{"compound": "La4Zr3O12", "space_group": "P-1", "method": "r²SCAN", "bulk modulus divided by modulus of rigidity": 2.32, "speed of sound (longitudinal) [km s⁻¹]": 6.38, "sound velocity vT (shear mode) [km s⁻¹]": 3.34, "mean acoustic wave velocity [km s⁻¹]": 3.73, "Debye temperature θD [K]": 451, "amorphous limit of the lattice thermal conductivity [W/mK]": 1.2}